DFT results

Task: estimate the rev-vdW-DF2 result for C in place of one Si atom 0.6 Å below the Ni-terminated δ-Ni2Si(100) surface (axes b < a < c) (remark: this method missed its lab check on pure metals).
Answer: segregation energy relative to the equivalent site 3.5 Å below the surface (negative if this site is favored) -0.58 eV